compound, case, functional, remark, result
5-layer stack of InSe in AbbA CaaC AbbA CaaC AbbA stacking, "sites lettered from the bottom, anions in capitals", DFT (LDA), not checked against measurements, lattice constant (fixed at the lone layer's) 3.951 Å; electrostatic potential step (vacuum above minus below) 0.0 mV; out-of-plane 2D polarization (positive upward) 0.000 pC/m
gas-phase reaction Mo2O4F4 → 2 MoO2F2, -, ωB97M-V//PBE0-D3(BJ) in PySCF, not checked against measurements, dissociation enthalpy at 298 K 36.1 kJ/mol